First-principles data

Formula & Symmetry & System & Method & Remark & Result \\
\hline
Nb3Mo3C5N & No. 157 & Bi atom occupying a Nb lattice site, 11.1% Bi-doped & DFT (PBEsol) & - & density of states within about 0.4 eV of the Fermi level 0.432 states/eV per atom \\
Zr2CuSe4 & No. 141 & neutral Cu monovacancy, simulation box of 28 atoms & DFT (PBE) & - & density of states within about 0.4 eV of the Fermi level 0.340 states/eV per atom \\
HfZrTa2O8 & No. 6 & neutral Ta monovacancy (site 1 of 2), simulation box of 24 atoms & DFT (PBEsol) & - & density of states within about 0.4 eV of the Fermi level 0.321 states/eV per atom \\
TaMo2SnS8 & No. 187 & - & PBE+D3(BJ) & - & density of states within about 0.4 eV of the Fermi level 0.219 states/eV per atom \\
Sn2Si3 & No. 160 & P atom occupying a Si lattice site (site 4 of 6), 5.56% P-doped & r2SCAN meta-GGA & doubtful & density of states within about 0.4 eV of the Fermi level 0.203 states/eV per atom \\
NbMoCN & No. 156 & neutral Nb monovacancy, simulation box of 36 atoms & DFT (PBEsol) & - & density of states within about 0.4 eV of the Fermi level 0.305 states/eV per atom \\
NiAs-type PdSb & - & - & optB86b-vdW & - & density of states within about 0.4 eV of the Fermi level 0.466 states/eV per atom \\
Al4Ta3NbTe16 & - & 2D slab & DFT (PBEsol) & - & density of states within about 0.4 eV of the Fermi level 0.378 states/eV per atom; energy of mixing from AlNbTe4 and AlTaTe4 as such sheets -0.257 meV/atom \\
CeAl2 & No. 227 & neutral Ce monovacancy, simulation box of 24 atoms & DFT (PBE) & - & density of states within about 0.4 eV of the Fermi level 1.722 states/eV per atom; spin polarisation near the Fermi level 47.85 %; largest spin moment on one atom 0.709 μB \\
CuBr2 & No. 12 & Al atom occupying a Cu lattice site, 25% Al-doped, under -0.8% (001) epitaxial strain & r2SCAN+D3(BJ) & doubtful: the average over energy may be far from the value at the Fermi level itself, and can even change the other way & density of states within about 0.4 eV of the Fermi level 0.519 states/eV per atom \\
Ge7C & No. 215 & neutral interstitial C, simulation box of 32 atoms & PBE+D3(BJ) & - & density of states within about 0.4 eV of the Fermi level 0.223 states/eV per atom \\
HfTiS2Se2 & No. 10 & neutral Ti monovacancy, simulation box of 24 atoms & PBE+D3(BJ) & - & density of states within about 0.4 eV of the Fermi level 0.445 states/eV per atom \\
Pd6ZnHg & No. 187 & neutral Pd monovacancy (site 1 of 2), simulation box of 24 atoms & DFT-LDA & doubtful & density of states within about 0.4 eV of the Fermi level 0.760 states/eV per atom \\
tetragonal WSi2 & I4/mmm & - & DFT (PBE) & - & density of states within about 0.4 eV of the Fermi level 0.140 states/eV per atom \\
ScCd3 & No. 194 & neutral interstitial Cd, simulation box of 24 atoms & DFT-LDA & - & density of states within about 0.4 eV of the Fermi level 0.532 states/eV per atom \\
CuZr2 & No. 12 & - & DFT (PBEsol) & - & density of states within about 0.4 eV of the Fermi level 1.008 states/eV per atom \\
HfZr2TiSi8 & No. 8 & - & r2SCAN meta-GGA & - & density of states within about 0.4 eV of the Fermi level 0.237 states/eV per atom \\
AuAg3 & No. 194 & Pd atom occupying an Au lattice site, 1 out of 6 & revTPSS & doubtful & density of states within about 0.4 eV of the Fermi level 0.248 states/eV per atom \\
TiMoAl6 & No. 123 & -1.2% biaxial strain in the (001) plane & r2SCAN meta-GGA & - & density of states within about 0.4 eV of the Fermi level 0.269 states/eV per atom \\
rock-salt HfN & Fm-3m & - & optB88-vdW & - & density of states within about 0.4 eV of the Fermi level 0.300 states/eV per atom \\
TiPtSi2 & No. 6 & Ag atom occupying a Pt lattice site (site 2 of 4), 1 out of 8 & DFT (PBE) & - & density of states within about 0.4 eV of the Fermi level 0.577 states/eV per atom \\
YCI & No. 12 & Sc atom occupying an Y lattice site, 25% Sc-doped & DFT-LDA & - & density of states within about 0.4 eV of the Fermi level 0.267 states/eV per atom \\
CoNiSi4 & No. 123 & Zn atom occupying a Co lattice site, 1 out of 4 & TPSS & - & density of states within about 0.4 eV of the Fermi level 0.257 states/eV per atom \\
WMoTe4 & - & P atom occupying a Te lattice site (site 2 of 4) in a sheet, 12.5% P-doped & optB88-vdW & doubtful & density of states within about 0.4 eV of the Fermi level 0.320 states/eV per atom \\